r2SCAN run on Na5NpO4 in C2/m finished: formation energy from the elements = -1.98 eV per atom
r2SCAN run on La2MnC4 in Ibam finished: highest spin moment in any atom-centred sphere = 2.87 Bohr magnetons
r2SCAN shifted to the HSE06 gap run on K₂Na₄Be₂O₅ in P4₂/mnm, tetragonal finished: n(0) = 1.60, electronic part of the relative permittivity (ε_el) = 2.55, n at 589 nm = 1.62, static electronic birefringence = 0.005, Δn(589 nm) = 0.005, Abbe number V_d = 37
HSE06 run on RbPrW₂O₈ in C2/c, monoclinic (remark: 4f levels left out) finished: calculated band-gap energy = 5.32 eV
r2SCAN shifted to the HSE06 gap run on NaLiMgCl4 in Imma finished: a-axis refractive index at 589 nm = 1.64, refractive index at 589 nm for light polarized along b = 1.65, index of refraction along c at a wavelength of 589 nm = 1.65
r2SCAN run on BaPtAl₄ in Pmma, orthorhombic finished: interband part of Im ε(ω) at a photon energy of 3 eV = 17, interband part of Im ε(ω) at a photon energy of 5 eV = 5.8
r2SCAN+rVV10 run on CH₄NaO₇P₂Sm in P2₁/c, monoclinic finished: Sm 5d PDOS per atom integrated over occupied states = 1.2, occupied Sm 5d band center relative to the valence band maximum = -3.28 eV, H 1s PDOS per atom integrated over occupied states = 0.5, occupied H 1s band center relative to the valence band maximum = -5.53 eV, C 2p PDOS per atom integrated over occupied states = 3.6, occupied C 2p band center relative to the valence band maximum = -4.01 eV
r2SCAN+rVV10 run on C10H4CuN5O2 in P-1 finished: Cu 3d PDOS per atom integrated over occupied states = 9.6, occupied Cu 3d band center relative to the valence band maximum = -1.07 eV, C 2p PDOS per atom integrated over occupied states = 2.3, occupied C 2p band center relative to the valence band maximum = -6.25 eV, O 2p PDOS per atom integrated over occupied states = 4.6, occupied O 2p band center relative to the valence band maximum = -4.64 eV
r2SCAN run on SrNi3B in Imma finished: cell volume per atom = 14.7 Å3/atom
r2SCAN run on Sc₁₃Hf₂ in P-1, triclinic finished: cell volume per atom = 24.1 Å3/atom
r2SCAN+U run on Ba₂FeCmO₆ in Fm-3m, cubic finished: total moment μ_tot = 10 μB per formula unit, magnetization = 0.81 T, spin polarization ratio at the Fermi level = 100 %
r2SCAN+rVV10 shifted to the HSE06 gap run on La12Mn3Al4Se28 in P1 finished: calculated offset of the absorption onset above the band gap = 0.07 eV, direct-transition absorption onset at α = 10 × 10⁴ cm⁻¹ = 2.91 eV, α at 589 nm (direct transitions only) = 4.2 per μm, maximum theoretical PV efficiency for a 0.5-micrometer-thick absorber (direct absorption only) = 19.7 %
r2SCAN run on Cu₆AlSn in P-6m2, hexagonal finished: Cu 3d PDOS per atom integrated over occupied states = 9.8, Cu 3d-band center vs. E_F (occupied states) = -3.42 eV, Al 3p PDOS per atom integrated over occupied states = 2.8, Al 3p-band center vs. E_F (occupied states) = -3.73 eV, Sn 5s PDOS per atom integrated over occupied states = 1.5, Sn 5s-band center vs. E_F (occupied states) = -8.34 eV
r2SCAN+U run on CaMnP₄O₁₂ in C2/c, monoclinic finished: d_NN(P–O) = 1.47 Å, d_NN(Mn–O) = 2.12 Å, d_NN(Ca–O) = 2.24 Å
r2SCAN+rVV10 shifted to the HSE06 gap run on TlPmCdCl₆ in P-31c, trigonal finished: n(0) = 1.81, electronic part of the relative permittivity (ε_el) = 3.27, n at 589 nm = 1.85, static electronic birefringence = 0.014, Δn(589 nm) = 0.015, Abbe number V_d = 29
HSE06 run on MgAl₂B₂₈ in Cm, monoclinic finished: calculated band-gap energy = 1.04 eV
r2SCAN run on HfFeAl₄ in Pmma, orthorhombic finished: cell volume per atom = 15.6 Å3/atom
r2SCAN run on La₂Ru₃Si in R-3m, rhombohedral finished: dip position in the reflection spectrum = 440 nm, reflectivity at the dip = 50 %
r2SCAN+rVV10 run on Gd₂CoSiI₂ in P3m1, trigonal finished: mean Bader effective charge Q_B of Gd = 1.61 e, mean Bader effective charge Q_B of Co = -0.99 e, mean Bader effective charge Q_B of Si = -0.91 e, mean Bader effective charge Q_B of I = -0.67 e
r2SCAN run on AgRhMo₂O₈ in P-3m1, trigonal finished: mean Bader effective charge Q_B of Ag = 0.77 e, mean Bader effective charge Q_B of Rh = 1.64 e, mean Bader effective charge Q_B of Mo = 2.72 e, mean Bader effective charge Q_B of O = -0.98 e
r2SCAN run on YbSi2 in I41/amd finished: plasma frequency = 3.09 eV, RMS Fermi velocity = 4.11 ×10⁵ m/s, ρλ = 23.2 ×10⁻¹⁶ Ω m², ħω_p,min = 2.95 eV, maximum plasma frequency = 3.16 eV, ρ_0λ along the best axis = 21.8 ×10⁻¹⁶ Ω m²
r2SCAN shifted to the HSE06 gap run on Rb₃AlF₆ in C2/m, monoclinic finished: direct-transition absorption onset at α = 1 × 10⁴ cm⁻¹ = 9.03 eV, calculated offset of the absorption onset above the band gap = 0.51 eV, direct-transition absorption onset at α = 10 × 10⁴ cm⁻¹ = 9.70 eV, α at 589 nm (direct transitions only) = 0.00 per μm, maximum theoretical PV efficiency for a 0.5-micrometer-thick absorber (direct absorption only) = 0.0 %
r2SCAN shifted to the HSE06 gap run on Nd₃CuSiS₇ in P6₃, hexagonal finished: n(0) = 2.55, electronic part of the relative permittivity (ε_el) = 6.49, n at 589 nm = 2.70, static electronic birefringence = 0.086, Δn(589 nm) = 0.117, direct-transition absorption onset at α = 1 × 10⁴ cm⁻¹ = 2.94 eV
r2SCAN run on SrMgSn₂ in P4/mmm, tetragonal, 119Sn Mössbauer spectrum finished: Sn isomer shift relative to CaSnO₃ or SnO₂ = 2.37 mm/s, Sn quadrupole splitting = 1.61 mm/s, tin electric field gradient (V_zz) = -17.8 ×10²¹ V/m², EFG asymmetry parameter η at the Sn site = 0.78
r2SCAN run on DyRhGe₂ in Immm, orthorhombic finished: plasma frequency = 3.25 eV, RMS Fermi velocity = 5.58 ×10⁵ m/s, ρλ = 26.9 ×10⁻¹⁶ Ω m², ħω_p,min = 1.91 eV, maximum plasma frequency = 4.84 eV, ρ_0λ along the best axis = 12.6 ×10⁻¹⁶ Ω m²
r2SCAN+rVV10 run on Rb2LiTiSb2 in Ibam finished: mean Bader effective charge Q_B of Rb = 0.72 e, mean Bader effective charge Q_B of Li = 0.87 e, mean Bader effective charge Q_B of Ti = 1.23 e, mean Bader effective charge Q_B of Sb = -1.77 e
r2SCAN run on Hf2CuC in Cmcm finished: average Bader volume of Hf = 13.8 Å³, average Bader volume of Cu = 18.5 Å³, average Bader volume of C = 13.7 Å³
r2SCAN run on VMnRuPt in Pmmm, orthorhombic finished: d_NN(Mn–Pt) = 2.62 Å, d_NN(V–Ru) = 2.62 Å
r2SCAN with spin–orbit coupling run on SrBiAuTe₃ in P2₁/m, monoclinic finished: magnitude of the valence-band spin splitting = 0.00 meV, k-linear spin-splitting coefficient of the valence band = 0.00 eV Å, conduction-band spin splitting Δ_c = 0.00 meV, spin-splitting parameter α of the conduction band = 0.00 eV Å
r2SCAN run on Sc₃RuRh₂Si₃ in Amm2, orthorhombic finished: bulk elastic modulus = 164 GPa
r2SCAN run on CaPt₂Ga₂ in I4/mmm, tetragonal finished: N(E_F) = 0.33 per eV per atom
r2SCAN run on ScMgRhAu in F-43m finished: formation energy from the elements = -0.75 eV per atom